Ge1 Ni1 Ti1 (space group R3m)
functional: r2SCAN meta-GGA
net transport spin polarization along the majority-spin direction: 0.00 %